| Crystal | Symmetry | Case | Method | Result |
|---|---|---|---|---|
| Pt₈Ni(100) surface | #139 | 8.2 Å thick film | PBEsol+DMFT | largest lasting moment of a d shell in the paramagnet 0.497 μB; largest instantaneous moment of a d shell 1.064 μB; mass enhancement of the quasiparticles 1.237 |
| Ti₄Zn | #139 | neutral Vac(Ti) (next to 8 Ti and 4 Zn), calculated in a cell of 25 atoms | r²SCAN | density of states within about 0.4 eV of the Fermi level 1.095 states/eV per atom |